Calculated properties

Compound	Space group	Case	Theory	Remark	Quadrupole coupling eQVzz/h of ¹⁴N [MHz]	Net spin on the atom (in its Voronoi cell) [electrons]
wurtzite AlN	P6₃mc	Ga_Al-Ge_Al, charge 0, spin 1/2, about Cs symmetry, nucleus: N with 4 Al at 1.88 to 1.89 Å, 4.8 Å from the atom with the most spin	PBEsol on HSE06 geometries	this charge is never the stable one	-0.11	0.012